Computed values

crystal  space group  method  remark  result
tetragonal NbWMo  I4mm  DFT (r2SCAN)  metallic, and in good metals electrons carry most of the heat  B/G ratio 2.24; longitudinal elastic wave velocity (vl) 5.68 km s⁻¹; transverse speed of sound 3.00 km s⁻¹; mean sound speed 3.36 km s⁻¹; characteristic Debye temperature Θ 393 K; minimum lattice thermal conductivity κ_min 1.0 W/mK
NaLa(SO4)2  P-1  DFT (r2SCAN)  -  avg. Bader charge (Na) 0.92 e; avg. Bader charge (La) 2.34 e; avg. Bader charge (S) 4.08 e; avg. Bader charge (O) -1.43 e
trigonal Rb3PbMg2Cl9  P-3m1  hybrid DFT (HSE06)  -  calculated band gap Eg 5.0 eV
Pt4B  Ccce  DFT (r2SCAN)  -  nearest-neighbour Pt–B distance 2.02 Å
monoclinic LaRhGe  P21/c  DFT (r2SCAN)  -  avg. Bader vol. (La) 22.4 Å³; avg. Bader vol. (Rh) 22.2 Å³; avg. Bader vol. (Ge) 21.1 Å³
rhombohedral Ag3SnTe3  R-3  r2SCAN+rVV10  -  Ag 4d partial density of states at the Fermi level per eV per Ag atom 0.063; Sn 5s partial density of states at the Fermi level per eV per Sn atom 0.22; Sn 5p partial density of states at the Fermi level per eV per Sn atom 0.045; Te 5s partial density of states at the Fermi level per eV per Te atom 0.004; Te 5p partial density of states at the Fermi level per eV per Te atom 0.39
IrPSe  P21/c  DFT (r2SCAN)  -  cell volume per atom 17 Å^3/atom
rhombohedral CaPuBr6  R-3  r2SCAN+rVV10 shifted to the HSE06 gap  -  refractive index in the long-wavelength limit 2.00; electronic part of the relative permittivity (εel) 3.99; n(589 nm) 2.27; optical anisotropy Δn in the long-wavelength limit 0.058; birefringence value (Δn) at λ = 589 nm 0.230; photon energy hν at the 1 per micron onset of direct absorption 2.08 eV
tetragonal CaAg4Al8Si  P4mm  DFT (r2SCAN)  -  unscreened intraband plasma energy 4.89 eV; minimum principal-axis bare plasma energy ħω_p,min 2.91 eV; lowest plasmon energy ħω_pl 13.70 eV; fraction of incident sunlight absorbed by an opaque specimen 37 %; luminous transmittance T_lum for a 10 nm thin film 23 %; spectral width of the indefinite-permittivity range 0.00 eV
Ba2LaAg6  P6/mmm  DFT (r2SCAN)  -  minimum Ag–Ag interatomic distance 2.76 Å; nearest-neighbour La–Ag distance 3.44 Å; nearest-neighbour Ba–Ag distance 3.48 Å
orthorhombic YNiGe3  Cmmm  DFT (r2SCAN)  -  imaginary part of the interband dielectric function at 3 eV 15; imaginary part of the interband dielectric function at 5 eV 11
orthorhombic Cs2RbMnO4  Imm2  r2SCAN+U  -  effective mass of electrons 6.90 m_0